Compound  Symmetry  System  Theory  Remark  Result
ZrSiO4 (zirconium(IV) silicate)  Imm2  applied [100]–[001] shear of +2.4%  DFT (PBE)  doubtful  harmonic average of the effective mass of holes over crystal directions 2.916 m_e
SrSc2ZrO6  P4/mmm  -  rigid-ion Morse (force field)  -  mean atomic volume 13.0 A^3/atom
ordered Si0.5Ge0.125Sn0.375  Cm  -  PET-OMat-S (machine-learned potential)  -  mean atomic volume 26.2 A^3/atom
GeSi2  C2/m  -  DFT (PBE)  doubtful  electron effective mass m* 0.19 m_e
ScSbSe2Te  -  two-dimensional (2D) nanosheet  DFT (PBE)  doubtful  EA 4.12 eV
TaS2 (tantalum disulphide)  -  two-dimensional (2D) nanosheet, with the lattice vectors of TaSe2  DFT (PBE)  -  mean nearest-neighbor separation 2.520 Å; thickness between the outermost atoms 3.053 Å; ⟨d⟩ from the S site to its 3 NNs 2.520 Å
Ca2ZrTiO6  Fm-3m  -  SCAN  -  electron effective mass m* 0.65 m_e
In2Ga2N3As  R3m  -  LAK  -  density of states N(E) averaged over approximately EF ± 0.2 eV 0.150 states/eV per atom
RuVO4  Cmmm  -  DFT (PBEsol)  -  enthalpy of formation -1.80 eV atom⁻¹
Co5Zn8  I-43m  -  PET-OMat-S (machine-learned potential)  -  incompressibility 123 GPa
ordered Sn0.5Si0.5O2  Pmn2_1  ε_biax = -1% in the (001) plane  DFT (PBE)  -  electron effective mass m* 0.29 m_e
CdSSe4  Pmn2_1  uniaxial ε_[100] = +1.6%, ε⊥ = 0  PBE+D3(BJ)  -  harmonic average of the effective mass of holes over crystal directions 0.405 m_e; elastic strain energy 1.140 meV/atom; uniaxial stress (+ tensile, − compressive) 0.841 GPa